- LiLuOS (space group P4/nmm, No. 129): r²SCAN conduction-band effective mass 0.39 m₀
- V$_2$PdAsS$_4$ (space group P$\bar{3}$m1, No. 164): PET-MAD-S 1.6 (machine-learned potential) shear modulus (VRH average) 39.52 GPa, Hill Young's modulus E$_H$ 104.8 GPa, elastic tensor component C$_{11}$ 164.7 GPa, elastic tensor component C$_{12}$ 59.91 GPa, elastic tensor component C$_{13}$ 36.24 GPa, elastic tensor component C$_{33}$ 339.9 GPa